PBEsol run on Zr-Ni-In compound ZrNi2In5 [I4/mmm] finished: formation enthalpy = -0.2 eV per atom
PET-OMat-S (machine-learned potential) run on Nb-Au compound NbAu [Pnma] finished: formation enthalpy = 0.0 eV per atom
LDA run on lead tin titanium oxide (Pb2SnTiO6) [P4mm] (remark: doubtful: it includes the strain energy of another functional's geometry) finished: formation enthalpy = -2.2 eV per atom
HSE06 run on Y-Pd-Al compound YPd5Al4 [P4/mmm] finished: formation enthalpy = -1.0 eV per atom
BLYP run on La-Au-Sn compound LaAu4Sn3 [P4/mmm] (remark: doubtful: it includes the strain energy of another functional's geometry) finished: formation enthalpy = -0.2 eV per atom
r2SCAN run on Hf2NbFe4Ge4 [Immm], spins ferromagnetic finished: formation enthalpy = -0.3 eV per atom
SevenNet-0 (machine-learned potential) run on Ti-Ni-Zn-Al compound Ti2Ni4ZnAl [P-3m1] finished: formation enthalpy = -0.5 eV per atom
MACE-MPA-0 (machine-learned potential) run on Hf5C4P [Immm] finished: formation enthalpy = -1.0 eV per atom
PET-OMAD-S (machine-learned potential) run on CS2 [Pa-3] (remark: doubtful: it includes the strain energy of another functional's geometry) finished: formation enthalpy = 1.6 eV per atom
MACE-MPA-0 (machine-learned potential) run on Sn7S5Se2 [C2/m] finished: formation enthalpy = -0.4 eV per atom
SevenNet-0 (machine-learned potential) run on Sc-Au-Ga compound ScAu2Ga7 [I4/mmm] finished: formation enthalpy = -0.3 eV per atom
r2SCAN run on Y6LuGaO [F-43m] finished: formation enthalpy = -0.8 eV per atom
PET-OMAD-S (machine-learned potential) run on MgAuBi [P63/mmc] finished: formation enthalpy = -0.1 eV per atom
r2SCAN run on Ag-Cd compound Ag8Cd [I4/mmm] finished: formation enthalpy = 0.0 eV per atom
PET-OMat-S (machine-learned potential) run on Bi2SeTe2 [R3m] (remark: doubtful: it includes the strain energy of another functional's geometry) finished: formation enthalpy = -0.3 eV per atom [expt.: Bi2SeTe2 (R-3m): formation enthalpy = -112 kJ/mol]
PBEsol run on aluminum iron germanide (Al2Fe3Ge) [R-3m] (remark: not the ground state) finished: formation enthalpy = -0.2 eV per atom
HSE06 run on Y-Zr-Cu compound Y2ZrCu6 [P6/mmm] (remark: doubtful: it includes the strain energy of another functional's geometry) finished: formation enthalpy = -0.1 eV per atom
BLYP run on cesium indium bismuth hydride (CsInBiH) [P3m1] finished: formation enthalpy = -0.3 eV per atom
SCAN+rVV10 run on Mg-Au compound MgAu8 [I4/mmm] (remark: doubtful: it includes the strain energy of another functional's geometry) finished: formation enthalpy = -0.2 eV per atom
OFR2 run on Co-Ag-Cu-Al compound CoAgCuAl [Pmmm] finished: formation enthalpy = 0.0 eV per atom
PBEsol run on titanium cobalt iridium silicide (TiCo2IrSi5) [P3m1] finished: formation enthalpy = -0.6 eV per atom
HSE06 run on Sc2PAs [R-3m] (remark: doubtful: it includes the strain energy of another functional's geometry) finished: formation enthalpy = -1.6 eV per atom
HSE06 run on CaP2S4 [I4/m] (remark: doubtful: it includes the strain energy of another functional's geometry) finished: formation enthalpy = -0.2 eV per atom
LDA run on BaPb2P2O8 [R3m] (remark: doubtful: it includes the strain energy of another functional's geometry) finished: formation enthalpy = -2.5 eV per atom
PBEsol run on Hf2Cu2AlSiAs2 [P-4m2] finished: formation enthalpy = -0.5 eV per atom
r2SCAN+D3(BJ) run on Re4Se5Te3 [P3m1] finished: formation enthalpy = 0.0 eV per atom
PBEsol run on copper cadmium mercury chloride (Cu4CdHgCl8) [Amm2] finished: formation enthalpy = -0.6 eV per atom
r2SCAN+rVV10 run on MgZrTe2 [P63/mmc] finished: formation enthalpy = -1.0 eV per atom
RPA@r2SCAN run on calcium iridium oxide (Ca2IrO4) [I4/mmm] finished: formation enthalpy = -2.1 eV per atom
LDA run on SnGeTe2 [P4/mmm] finished: formation enthalpy = -0.1 eV per atom
MACE-MPA-0 (machine-learned potential) run on Ni7Au2 [P-31m] finished: formation enthalpy = 0.1 eV per atom
PBEsol run on Hf-Mn-Al compound Hf2Mn4Al3 [P-3m1] finished: formation enthalpy = -0.3 eV per atom